{"compound": "Ga2 Gd1 Ir2", "space_group": "I4/mmm", "system": "-2% uniaxial strain along [001]", "method": "HSE06", "remark": "without LO-TO splitting", "highest phonon wavenumber at q = 0 (without LO–TO splitting) [1/cm]": 270}
{"compound": "Au1 Ca4 Cu3 Ga2", "space_group": "Cm", "system": "+2% biaxial strain in the (001) plane", "method": "PBEsol", "remark": "without LO-TO splitting", "highest phonon wavenumber at q = 0 (without LO–TO splitting) [1/cm]": 205}